Simulation summary

1. cerium (001)/calcium fluoride (111) stack: r2SCAN+rVV10 (remark: this method failed a lab check: a work of adhesion's change between two substrates) work of separation 0.620 J/m², work of adhesion (at most twice the metal's surface energy) 0.621 J/m², contact angle 125 degrees
2. WTeS on PtSeS: r2SCAN+rVV10 with HSE06 band edges electron barrier from the lower sheet into the upper 0.214 eV
3. Fm-3m ZrO2(111) on P42/mnm TiO2(100): r2SCAN+rVV10 with HSE06 band edges valence offset (film less substrate) -0.348 eV, conduction offset (film less substrate) 1.27 eV
4. Zn0.25Cd0.75Se/Hg0.375Cd0.1875Mg0.4375S0.6875Se0.3125 on InP(001): HSE06 with spin–orbit coupling electron barrier from the first layer into the second -0.0704 eV, hole barrier from the first layer into the second 0.388 eV, theoretical first layer's gap 1.51 eV, theoretical second layer's gap 1.82 eV
5. sodium fluoride (100)/hexagonal boron nitride (0001), lattice match 2: r2SCAN+rVV10 with HSE06 band edges valence offset (film less substrate) -1.97 eV, conduction offset (film less substrate) 1.35 eV
6. 2D heterostructure WSi$_2$N$_4$/MoTeS: r2SCAN+rVV10 binding energy 19.7 meV/Å², spacing 3.30 Å, interface dipole -0.124 eV
7. Im-3m Na(110) on I4/mmm TiAl3(112): r2SCAN+rVV10 work of separation 1.04 J/m², shortest distance across 2.90 Å, contact potential -1.28 eV
8. gallium arsenide/GaAs$_{0.875}$Sb$_{0.125}$ interface, pseudomorphic on GaAs(001): HSE06 with spin–orbit coupling electron barrier from the first layer into the second -0.0328 eV, hole barrier from the first layer into the second -0.215 eV, theoretical first layer's gap 1.30 eV, theoretical second layer's gap 1.06 eV
9. P42/m PdS(001) on Pm-3m BaSnO3(100): r2SCAN+rVV10 work of separation 1.23 J/m², shortest distance across 2.08 Å, interface dipole 0.626 eV
10. AuSn$_4$ (010)/Cu$_{15}$Si$_4$ (100) interface: r2SCAN+rVV10 work of separation 1.75 J/m², shortest distance across 2.58 Å, contact potential -0.243 eV
11. YPd$_3$ (100)/barium hydride (001) interface, lattice match 2: r2SCAN+rVV10 (remark: this method failed a lab check: work of separation) work of separation 1.80 J/m²
12. copper (111)/rhombohedral indium monoselenide (0001) interface: r2SCAN+rVV10 shortest distance across 2.42 Å, interface dipole 0.272 eV
13. SrNbO$_3$ (100)/tin dioxide (100) interface: r2SCAN+rVV10 (remark: this method failed a lab check: work of separation) work of separation 3.31 J/m²
14. potassium tantalate/barium titanate interface, pseudomorphic on SrZr$_{0.75}$Hf$_{0.25}$O$_3$(001): a dielectric-dependent hybrid with spin–orbit coupling hole barrier from the first layer into the second -0.240 eV, theoretical first layer's gap 3.54 eV, theoretical second layer's gap 3.02 eV
15. aluminum (111)/ScAlN$_2$ (110) [wurtzite (10-10)] stack, lattice match 3: r2SCAN+rVV10 with HSE06 band edges (remark: this method failed a lab check: a barrier's change between two metals on one substrate) electron barrier 1.54 eV, hole barrier 2.67 eV
16. ruthenium dioxide (110)/dicobalt silicide (100) interface: r2SCAN+rVV10 work of separation 3.55 J/m², shortest distance across 1.75 Å, contact potential 1.46 eV
17. Fd-3m TiW(111) [bcc (111)] on P4/nmm LaCuOSe(100): r2SCAN+rVV10 (remark: this method failed a lab check: work of separation) work of separation 2.41 J/m²
18. Pnma Ni2Ge(001) on P6/mmm TaB2(10-12), fit 4: r2SCAN+rVV10 work of separation 4.44 J/m², shortest distance across 1.94 Å, contact potential 0.685 eV
19. PbO on PtTeS: r2SCAN+rVV10 with HSE06 band edges (remark: unreliable, as it has next to no gap; this method failed a lab check: barrier for holes) hole barrier from the lower sheet into the upper -0.244 eV
20. CaCd$_2$P$_2$ (10$\bar{1}$1)/zinc oxide (10$\bar{1}$0): r2SCAN+rVV10 with HSE06 band edges valence offset (film less substrate) 2.12 eV, conduction offset (film less substrate) 1.21 eV
21. platinum (111)/indium (101) interface, lattice match 3: r2SCAN+rVV10 work of separation 3.20 J/m², shortest distance across 2.60 Å, contact potential 1.77 eV
22. chalcopyrite BeSiAs$_2$: r2SCAN meta-GGA density 4.09 g/cm³, energy above competing phases -116 meV/atom, cohesive energy 3.84 eV/atom
23. SmRh (110)/ditellurium pentoxide (001) stack: r2SCAN+rVV10 with HSE06 band edges (remark: this method failed a lab check: a barrier's change between two metals on one substrate; 4f levels left out) electron barrier 1.04 eV, hole barrier 2.29 eV
24. P-4m2 HgCdTe2(001) [zincblende (100)] on Pnma YF3(010): r2SCAN+rVV10 with HSE06 band edges valence offset (film less substrate) 5.73 eV, conduction offset (film less substrate) -4.15 eV